Simulation summary

We ran PBEsol on HSE06 geometries on a boron substitutional on silicon neighboring a hafnium substitutional on silicon (B_Si–Hf_Si) in quartz (SiO2) in P3221, No. 154 (charge 0, spin 1/2, about C1 symmetry, nucleus: B with 4 O at 1.40 to 1.49 Å, part of the defect, 1.48 Å from the atom with the most spin) and found that its a_iso(¹¹B) is -15.5 MHz, its ¹¹B anisotropic hyperfine constant b (A∥ = a + 2b) is -2.63 MHz, its ¹¹B quadrupolar coupling constant CQ is 0.97 MHz and its spin density integrated over the atom's Voronoi cell is -0.009 electrons.
When Be on B's site in h-BN in P63/mmc (at the measured lattice, charge 0, spin 1/2, about C2v symmetry, nucleus: B with 3 N at 1.41 to 1.47 Å, 3.95 Å from the atom with the most spin, mean of 2 alike) is calculated with PBEsol on HSE06 geometries, the a_iso(¹¹B) is -4.40 MHz, the ¹¹B anisotropic hyperfine constant b (A∥ = a + 2b) is -0.68 MHz, the ¹¹B quadrupolar coupling constant CQ is 3.45 MHz and the spin density integrated over the atom's Voronoi cell is -0.003 electrons.
We ran DD-PBE0 on HSE06 geometries on B on In's site next to interstitial H in zinc-blende InP in F-43m (charge 0, spin 1/2, about C3v symmetry, nucleus: B with 1 H at 1.27 Å and 3 P at 2.04 Å, part of the defect, 3.21 Å from the atom with the most spin) (remark: this charge is never the stable one) and found that its a_iso(¹¹B) is 95.0 MHz, its ¹¹B anisotropic hyperfine constant b (A∥ = a + 2b) is 13.8 MHz, its ¹¹B quadrupolar coupling constant CQ is -0.89 MHz and its spin density integrated over the atom's Voronoi cell is 0.129 electrons.
We ran r²SCAN on HSE06 geometries on an aluminum substitutional on silicon neighboring a boron substitutional on silicon (Al_Si–B_Si) in 4H-SiC (4H polytype, charge -1, spin 1/2, on the hexagonal site of Si and the quasi-cubic site of Si, about Cs symmetry, nucleus: B with 3 C at 1.60 to 1.66 Å, part of the defect, 2.5 Å from the atom with the most spin) (remark: in a test radical the isotropic part was over 25% off the all-electron value) and found that its a_iso(¹¹B) is -4.40 MHz and its ¹¹B anisotropic hyperfine constant b (A∥ = a + 2b) is 0.55 MHz.
When a boron substitutional on aluminum neighboring a hafnium substitutional on aluminum (B_Al–Hf_Al) in wurtzite AlN (charge 0, spin 1/2, about C1 symmetry, nucleus: B with 4 N at 1.58 to 1.71 Å, part of the defect, 3.16 Å from the atom with the most spin) is calculated with DD-PBE0 on HSE06 geometries, the a_iso(¹¹B) is 54.7 MHz, the ¹¹B anisotropic hyperfine constant b (A∥ = a + 2b) is 2.87 MHz, the ¹¹B quadrupolar coupling constant CQ is -0.61 MHz and the spin density integrated over the atom's Voronoi cell is 0.031 electrons.
When B on Si's site next to Ti on Hf's site in HfSiO4 in I41/amd (charge 0, spin 1/2, about Cs symmetry, nucleus: B with 3 O at 1.40 Å, part of the defect, 2.27 Å from the atom with the most spin) is calculated with DD-PBE0 on HSE06 geometries (remark: a lower, rearranged state exists), the a_iso(¹¹B) is -0.29 MHz, the ¹¹B anisotropic hyperfine constant b (A∥ = a + 2b) is 1.62 MHz, the ¹¹B quadrupolar coupling constant CQ is 3.49 MHz and the spin density integrated over the atom's Voronoi cell is -0.003 electrons.